DFT results

[PET-OMat-S (machine-learned potential)] Ca₃Pd₂Ag (space group No. 123): lowest optical phonon at the zone centre (negative if imaginary) = 59.32 cm⁻¹
[DFT (PBEsol)] ordered Nb₂W₀.₅Mo₂.₅ (space group No. 123): lowest optical phonon at the zone centre (negative if imaginary) = 52.21 cm⁻¹